Calculated properties

Q: What does r2SCAN+rVV10 give for Au(111) (Fm-3m)/Sr2Sn(100) (Pnma) (remark: this method failed a lab check: work of separation)?
A: The work of separation (WoS) is 1.89 J/m^2.

Q: What does r2SCAN+rVV10 give for LaSb(100) (Fm-3m)/GeF2(011) (P212121)?
A: The shortest interatomic distance across the interface is 2.40 Å and the interfacial dipole shift is -0.81 eV.

Q: What does r2SCAN with hybrid band edges give for a 4H-SiC channel with an a-Si0.7Sr0.3O1.7 dielectric (remark: a learned potential made the glass)?
A: The VBO (4H-SiC relative to Si0.7Sr0.3O1.7) is 2.645 eV.

Q: What does r2SCAN+rVV10 give for Pt(001) on TiO2-terminated BaTiO3(001) (cubic perovskite structure) (remark: this method failed a lab check: a work of adhesion's change between two substrates)?
A: The interfacial cleavage energy is 1.57 J/m^2, the adhesion energy W_ad (capped at twice the metal's surface energy) is 1.57 J/m^2 and the wetting angle is 112 °.

Q: What does r2SCAN with HSE06's opening give for a-SiO2/largely crystalline HfO2 with a dipole layer of mixed oxide, 75% Sc plus 25% Al (remark: a learned potential made the glass)?
A: The calculated electronic band gap of the slab model is 5.081 eV.

Task: estimate the r2SCAN with HSE06 band edges result for the Au3Cu/AlAs(001) contact (remark: this method failed its lab check).
Answer: E_c − E_F at the interface 1.09 eV and E_F − E_v at the interface 0.91 eV

Task: estimate the r2SCAN+rVV10 result for SnO2(100) (P42/mnm)/TmN(100) (Fm-3m).
Answer: work of separation (WoS) 0.95 J/m^2, shortest interatomic distance across the interface 2.37 Å and interfacial dipole shift 2.08 eV

Task: estimate the r2SCAN+rVV10 result for I-43d Sc4C3(110) on P-1 In4Sn3O12(001).
Answer: work of separation (WoS) 3.99 J/m^2, shortest interatomic distance across the interface 1.98 Å and interfacial dipole shift -1.04 eV